{"compound": "low-density a-InGaZnO4 (ρ = 4.75 g/cm³)", "system": "Ga atom (neighbours O at 1.87, 1.87 and 1.90 Å; H at 1.58 Å; nearest metal Ga at 2.81 Å; 1.58 Å from the defect) at an O vacancy holding one H (charge -1; as H on metal; the missing O was bonded to 1 Ga and 2 Zn; nearest metals Ga at 1.8 Å, Zn at 2.3 Å, Zn at 2.7 Å, In at 3.1 Å and Ga at 3.8 Å)", "method": "r2SCAN", "remark": "such values missed their lab check; a learned potential made the glass; metals trap two of the electrons, and in HSE06 such forms are almost never as stable as charge +1", "⁷¹Ga QCC (C_Q) [MHz]": 25.1, "η (EFG)": 0.50}
{"compound": "pristine Al(111)", "system": "surface Al atom (bonded to 9 Al, and to Ti of the adsorbate; level with the adsorbate-free surface's top heavy atom; one of 2 alike) beside intact adsorbed TiCl4, adsorbate coverage of 0.91 per nm²", "method": "r2SCAN+rVV10", "length of the shortest aluminum–aluminum bond [Å]": 2.79, "maximum Al–Al bond length [Å]": 2.94, "aluminum–titanium bond distance to the adsorbate [Å]": 2.72}
{"compound": "β-Si3N4 (0001) surface with NH2 and NH densities of 6.0 and 6.0 nm⁻², respectively", "system": "reaction N-H* + SiMe3Cl → N-SiMe3* + HCl (first ligand exchange), surface cell area 1.50 nm²", "method": "ωB97M-V//r2SCAN+rVV10 with a CCSD(T) cluster correction", "remark": "r2SCAN+rVV10 missed its lab check on barriers", "activation barrier relative to the adsorbed state [eV]": 1.06, "transition state energy with respect to the isolated reactants [eV]": 0.59, "reverse barrier from an intermediate [eV]": 0.51, "maximum uphill energy along the full pathway through desorption, from any state to any later one [eV]": 1.06}
{"compound": "polar dissociation of an isolated TeO2Cl molecule to TeOCl⁺ and O⁻ by electron impact", "method": "r2SCAN-D4//ωB97X-D3(BJ)", "remark": "not checked against measurements", "thermodynamic threshold (T = 0 K) [eV]": 10.23}
{"compound": "bare Ru(0001) versus methylated amorphous SiO2 (a model of SiOCH), with 2.8 Si-CH3 and 1.4 OH per nm²", "system": "initial uptake of tricarbonyl(2,3-dimethylbutadiene)ruthenium after the inhibitor acetylacetone (enol) (100 Pa; a layer with a one-molecule gap in each cell wherever it stays), precursor at 10 Pa", "method": "transition-state theory on r2SCAN+rVV10 (no better than guessing on published processes)", "remark": "this method missed its lab check on sticking probabilities; first steps on ideal surfaces, not a film's selectivity; one patch of a glass that a learned potential made; the limits are for a further step that takes 1 s or no time; the slab may have a lower form; this approach missed its lab check on selectivity; uptake on Ru(0001) may be too high; uptake on SiOCH may be too low", "lower limit of log10 r_uptake(Ru(0001)) − log10 r_uptake(SiOCH) at 250 °C": 12.0, "lower limit of log10 r_uptake(Ru(0001)) − log10 r_uptake(SiOCH) at 350 °C": 11.1, "upper limit of log10(R_Ru(0001)/R_SiOCH) for uptake at 250 °C": 13.6, "upper limit of log10(R_Ru(0001)/R_SiOCH) for uptake at 350 °C": 13.7}
{"compound": "otherwise H-terminated Si(110)", "system": "loss peak (mostly the umbrella of CH3 bonded to Si) in the infrared difference spectrum (after less before, reacting groups only, field normal to the surface, 20 cm-1 line width) of the step SiH2CH3* → SiH* + CH4(g) (at two bonded surface atoms (Si-SiH2CH3 and Si-H)), 1.3 nm² supercell", "method": "r2SCAN+rVV10", "remark": "not checked against measurements; this method's intensities are noisy on Si and Ge, and weak ones by twofold or more; the product may have lower forms", "IR intensity loss per cell (equivalent single line of the same peak height) [km/mol]": 2.1}
{"compound": "a free-standing (100) film of 6 cation layers cut from antipolar orthorhombic (Pbca) HfO2", "system": "indexed on a 10.0 × 5.2 × 5.0 Å cell, with 1 HCl taken up on each face per 26 Å² cell", "method": "r2SCAN+rVV10", "remark": "not checked against measurements; sensitive to the arrangement of H; the k-mesh can miss a band edge", "mean ionization potential (IP) of the top and bottom surfaces [eV]": 8.18, "electron affinity referenced to the mean vacuum level of the two surfaces [eV]": 3.65, "calculated energy band gap (counting any surface states) [eV]": 4.5}
{"compound": "polar orthorhombic (Pca2_1) Hf0.5Zr0.5O2, Al on 12.5% of cation sites, Ce on 6.25% of cation sites, compensating O vacancies on 3.12% of O sites", "system": "zero stress, one Hf13Zr13Al4Ce2O62 SQS supercell, coherent switching path through the t-phase", "method": "HSE06 on r2SCAN+rVV10 geometries", "remark": "not checked against measurements; the tetragonal structure is distorted; the reversed state isn't stable", "barrier height to the tetragonal (t) phase [meV per formula unit]": 5.9}
{"compound": "clean NiSi(010) (Pnma setting, b the shortest axis)", "system": "N atom (in NH2; bonded to 2 H, and to Si of the surface; donating an H bond to N; one of 2 alike) of reacted N2H4 (split into 2 × NH2 (on Si)), adsorbate coverage of 0.89 per nm²", "method": "PBEsol ΔSCF on r2SCAN+rVV10 geometries", "remark": "its lab check passed, but had no case like this; the thin slab distorts; the surface is metastable, as it has a lower form; other products may be lower", "nitrogen 1s electron binding energy below the Fermi level after calibration against a single experimental peak [eV]": 397.77}
{"compound": "IrSi thermal ALD (Ir(acac)3 → SiH3CH3) on IrSi(011) (Si-terminated, b < a < c)", "system": "doses: 10 Pa for 2 s then 100 Pa for 10 s, with 5 s purges, acac: acetylacetonate", "method": "a mean-field microkinetic model on rev-vdW-DF2 (worse than guessing on published processes)", "remark": "this model missed its lab check; growth from the precursor alone may be false; the model has no sink for the precursor's carbon, so any that stays limits growth; unlimited, CVD-like growth from an endless supply of gas, off the film's composition, with solid SiO2 favoured", "net Ir GPC at 400 °C [atoms/nm²]": 60, "net Si GPC at 400 °C [atoms/nm²]": 100}
{"compound": "conversion of surface-bound SiCl2OC(CH3)(CHC(CH3)(O)) to surface-bound SiClOC(CH3)(CHC(CH3)(O)) plus one Cl adatom on the silicon-terminated (011) face of MnP-type RhSi (b the shortest axis, c the longest)", "method": "optB88-vdW//rev-vdW-DF2", "remark": "the same calculation in rev-vdW-DF2 missed its lab check", "transition-state energy relative to the adsorbed reactant [eV]": 0.20}
{"compound": "amorphous WO3 with 4.1 OH/nm² (model of the native oxide on W)", "system": "reaction O-H* + MoCl5 → O-MoCl4* + HCl at a full inhibitor layer of butanethiol (bound by BuSH + OH* → C4H9S* + H2O; 4.1 per nm²), less one molecule per cell,, 1.46 nm² supercell, gas pressure 10 Pa", "method": "transition-state theory on HSE06-D3(BJ)//r2SCAN+rVV10", "remark": "not checked against measurements; from a constrained structure, not a true saddle; one patch of a glass that a learned potential made; the constraint may raise the top; the true top may be higher; with estimated vibrations", "decadic logarithm of the rate coefficient in s⁻¹ for reaction out of the adsorbed state at 400 °C": 4.0}
{"compound": "reaction in water of the HF2⁻ anion with the silicon nitride model compound Si(NH2)2F-NHSiH3 to break the Si–N bond", "system": "no further explicit waters, etchant at 1 mol/L, associative path", "method": "DLPNO-CCSD(T)/CBS//B3LYP-D4 plus ωB97M-V/SMD solvation", "remark": "this method missed its lab check; the change with temperature is unreliable; probably overstates the barrier, as another protonated group would leave first; with so few waters the separated reactants lie too high, so the etchant seems too reactive; ωB97M-V's Si-N barriers are far below those from measured etch rates", "log10(k_Eyring/s⁻¹) per bond at 80 °C with 1 mol/L etchant": 5.9}
{"compound": "bare rutile TiO2(110)", "system": "reaction Ti(acac)3* + Hacac(g) → Ti(acac)4* + H* (on O) at a top Ti atom (originally bonded to 5 O), 1.15 nm² cell", "method": "RPBE//r2SCAN+rVV10", "remark": "not checked against measurements; a state may be metastable; crowded by its periodic images; sensitive to the slab's thickness", "reaction energy ΔE for taking up the ligand [eV]": 1.45}
{"compound": "InP model cluster In(OH)2(H2O)-PH2 at the first transition state of its indium–phosphorus bond cleavage by HCl in aqueous medium", "system": "3 further explicit waters, etchant at 1 mol/L, its parts already together, a path on which the metal first binds the new group; at this point: In-Cl forms", "method": "B3LYP-D4/C-PCM", "In–P(leaving group) distance [Å]": 2.493, "magnitude of the imaginary wavenumber [cm-1]": 53, "length of the forming In–Cl bond [Å]": 3.105, "bond angle between the attacking and departing groups [degrees]": 82}
{"compound": "hexagonal Zr", "space_group": "P63/mmc", "system": "intrinsic I1 fault on the (0001) plane", "method": "r2SCAN", "remark": "rough", "dilatation normal to the fault plane [Å]": 0.03}
{"compound": "bare TiN(100) surface", "system": "reaction Mo(cht)(CO)3 → Mo(cht)(CO)2* + CO* (Mo(cht)(CO)3 = tricarbonyl(cycloheptatriene)molybdenum) at a full inhibitor layer of butylphosphonic acid (bound by BuPO3H2 → PC4H10O3* + ½ H2; 5.6 per nm²), 1.78 nm² supercell, gas pressure 10 Pa", "method": "transition-state theory on r2SCAN+rVV10", "remark": "not checked against measurements; a surface atom is drawn up, over an unknown barrier; from a constrained structure, not a true saddle; its electronic state is in doubt; the final products' energy is unknown; with estimated vibrations", "log10(r_net / s⁻¹) per site at 150 °C, competing reactions neglected": -103.7, "log10(r_net / s⁻¹) per site at 250 °C, competing reactions neglected": -84.5, "log10(r_net / s⁻¹) per site at 350 °C, competing reactions neglected": -71.4}
{"compound": "Si2Cl6(a) → SiCl2SiCl3(a) + Cl(a) on Si-terminated t-MoSi2(112) predosed to a coverage of 9.7 O atoms/nm²", "system": "simulation cell of 1.24 nm² in the surface plane", "method": "harmonic transition-state theory on RPBE//rev-vdW-DF2", "remark": "the layer has a lower arrangement that the search missed; the surface itself rearranges; counts from the reactant's rearranged layer; the search may have missed a lower arrangement of the layer; may include a further rebuilding of the surface; the barrier may be too low, as DFT didn't follow the whole path", "log10 of the reactive sticking coefficient at 300 °C, neglecting site blocking by the layer": -17.8}
{"compound": "gallium interstitial in amorphous AlN", "system": "charge state q = +2, electron chemical potential at midgap, average over the cells' most stable sites", "method": "r2SCAN", "remark": "not checked against measurements; a learned potential made the glass; charge or spin leaves the guest in some cells", "dissolution energy relative to bulk Ga [eV]": 2.42, "solution energy relative to a free gallium atom [eV]": -0.42}
{"compound": "W_Ga+F near the a-SiO2/a-InGaZnO4 interface (model 2)", "system": "distance from interface 1 into the amorphous InGaZnO4: 2.5 Å", "method": "r2SCAN", "remark": "one site in one model; includes a wider rearrangement of the stack; not checked against measurements", "binding energy versus interstitial F 7.0 Å into amorphous InGaZnO4, positive if bound, p-type limit with EF at the a-InGaZnO4 VBM [eV]": 0.48, "F binding energy relative to interstitial F 7.0 Å into a-InGaZnO4, positive if bound, EF at midgap of a-InGaZnO4 [eV]": 1.02, "fluorine binding energy with respect to interstitial F 7.0 Å into amorphous InGaZnO4 (positive = bound), Fermi level at the conduction-band minimum of amorphous InGaZnO4 [eV]": 1.02}
{"compound": "IrCuB", "space_group": "Fdd2", "system": "r2SCAN structure, axes c < a < b", "method": "r2SCAN", "a-axis ρ₀λ figure of merit in the constant-mean-free-path approximation [×10⁻¹⁶ Ω m²]": 47.1, "(ρ₀λ)_b, constant mean free path [×10⁻¹⁶ Ω m²]": 37.6, "ρ₀λ product along c (constant mean free path approximation) [×10⁻¹⁶ Ω m²]": 31.9, "ρ0λ from the directionally averaged conductivity in the constant-mean-free-path approximation [×10⁻¹⁶ Ω m²]": 37.9}
{"compound": "cubic MgO", "space_group": "Fm-3m", "system": "primary O recoil, 184-atom simulation box at 0 K, one trajectory at recoil energy 20.6 eV, 6 bonded Mg neighbours, knock-on direction tilted approx. 3° from [110] and 44° from the direction towards one of them, O atom 3.0 Å forward along the recoil axis and 0.2 Å off it", "method": "PBEsol on r2SCAN geometries", "remark": "not checked against measurements", "stored energy of the relaxed damage [eV]": 9.32}
{"compound": "the aqueous cleavage of the Si-Si bond of SiF-Si across the dimer of a nine-atom cage cut from Si(100) and capped with H (a cluster model of silicon) by HF2⁻", "system": "3 further explicit waters, etchant at 1 mol/L, associative path", "method": "r2SCAN-D4/SMD//B3LYP-D4", "remark": "this method missed its lab check", "G(product complex) − G(separated reactants) at 25 °C [kJ mol⁻¹]": -97.5}
{"compound": "amorphous Si30B8O72 (borosilicate glass, 4 B : 15 Si)", "system": "reaction B-O + H2O → B-OH + H-O of one molecule with one B-O bond, one reaction site chosen for a low transition state: 1.36 Å bond, attacked B 3-fold coordinated by O, leaving O linked to 1 B and 1 Si at 141° from the bond", "method": "r2SCAN+rVV10", "remark": "the glass is a bond-switching model", "zero-point energy correction to the pre-reaction complex energy (relative to the free gas and the empty glass) [eV]": 0.12, "ΔZPE‡ relative to the separated gas molecule and glass host [eV]": 0.00, "ZPE correction to ΔE_rxn (relative to the separated gas molecule and glass) [eV]": 0.10}